DFT results

According to HISS, the (11-20) surface of YScCu2O4 (P-3m1) (5.0 Å film) has an ionization energy of 5.13 eV.

At the PBEsol level, a slab model of the (11-20) surface of Sr2AsI (about 9 Å thick (on the ordered crystal's own axes), with P for the outermost As) shows an ionization energy of 3.45 eV.

At the HSE06 level, a (010)-oriented surface of tetragonal Cs2AgCl7 (No. 139) (7.6 Å film) shows an ionization energy of 7.69 eV.

According to rev-vdW-DF2, a neutral vacancy on the Sn sublattice (next to 3 S and 3 Se) in a sheet of Sn2PtS4Se2 (27-atom cell) (remark: doubtful) has an ionization energy of 6.17 eV.